Computed values

| Compound | Symmetry | Case | Functional | Remark | Result |
|---|---|---|---|---|---|
| skutterudite Rh2Ge3Se3 | - | substitutional O on the Se site (OSe), 18f site at (0.05, 0.6, 0.6), most favorable growth conditions for the defect | r2SCAN with HSE06 band edges | - | E_f(q = 0, EF = E_VBM) 1.83 eV; E_f(q = -3, EF = E_VBM) 4.87 eV; E_f(q = -4, EF = E_VBM) 6.16 eV |
| CuPt-ordered GaAlAs2 | R3m | Ga on Al's site, in the growth that favours it most | r2SCAN with HSE06 band edges | - | ΔHf (EF = E_VBM + Eg/2) -0.02 eV |
| Sn7TiO16 | Immm | substitutional N on the O site (NO), Wyckoff 8l, x/a = 0, y/b = 0.19, z/c = 0.12 | r2SCAN with HSE06 band edges | further charges may be stable | acceptor level (-/0) above Ev 2.14 eV; acceptor level (-/0) below Ec 1.25 eV |
| Ag5KS3 | P-62c | substitutional Ba on the K site (BaK), site at 0 0 0, multiplicity 2, Wyckoff letter a | r2SCAN with HSE06 band edges | - | donor level (0/+) above Ev 1.18 eV; donor level (0/+) below Ec 0.03 eV |